Task: estimate the rev-vdW-DF2//r2SCAN+rVV10 result for the reaction Ni* + 2 HCl(g) + CO(g) → NiCl2(CO)(g) + H2(g) at the added Ni atom (originally bonded to 3 Ni) on Ni(111) with one atom added on the surface (A = 1.30 nm² per surface cell) (remark: not checked against measurements; another spin state is close in energy).
Answer: ΔE_rxn per atom removed (overall reaction) -0.57 eV